[r2SCAN meta-GGA] Ba2HoRuO6 [Fm-3m]: formation energy per atom = -2.8 eV per atom
[r2SCAN+rVV10] Tl3PuBr2Cl6 [C2/m]: formation energy per atom = -1.4 eV per atom
[r2SCAN+rVV10] Na2TlNp3Te6 [C2/m]: formation energy per atom = -1.2 eV per atom
[r2SCAN+rVV10] RbCeZnTe3 [Cmcm]: formation energy per atom = -1.3 eV per atom
[r2SCAN+rVV10] Pt3Rh2Se10 [P-3m1]: formation energy per atom = -0.4 eV per atom
[r2SCAN meta-GGA] Ba2Ir2Ga2B [C2/m]: formation energy per atom = -0.6 eV per atom
[r2SCAN meta-GGA] Ni4GeSb [Cmcm]: formation energy per atom = -0.2 eV per atom
[r2SCAN+U] CaFeV(P2O7)2 [P1]: formation energy per atom = -2.6 eV per atom
[r2SCAN meta-GGA] Y2Pd4AlGe3 [P-4m2]: formation energy per atom = -0.9 eV per atom
[r2SCAN meta-GGA] SrAu3Zn2 [P6/mmm]: formation energy per atom = -0.5 eV per atom
[r2SCAN meta-GGA] Rb2Tl2RhO6 [C2/m]: formation energy per atom = -1.1 eV per atom
[r2SCAN+rVV10] linarite (PbCu(SO4)(OH)2): formation energy per atom = -1.3 eV per atom
[r2SCAN meta-GGA] MgHfPt2Sb2 [I-42d]: formation energy per atom = -1.0 eV per atom
[r2SCAN meta-GGA] NbNi2Pt8 [C2/m]: formation energy per atom = -0.3 eV per atom
[r2SCAN meta-GGA] Ti6AuGa5 [Immm]: formation energy per atom = -0.5 eV per atom
[r2SCAN meta-GGA] Ti2NiPdCu2Al2 [P-4m2]: formation energy per atom = -0.5 eV per atom